Computed values

Within r2SCAN+rVV10, the etch step (*N)2(*NH)ZrF + HCl(g) → (*N)2ZrClF···*NH2 (HCl adding across the Zr-N back bond (to *NH); Zr in place of the reacting Si atom; the site also has a dative bond to *NH) on β-Si3N4(0001) with surface group densities of 6.0 nm⁻² for NH2 and 6.0 nm⁻² for NH (1.50 nm² slab model) is found to have a length of the new zirconium–chlorine bond in the reaction product of 2.57 Å and a length of the new nitrogen–hydrogen bond in the reaction product of 1.02 Å.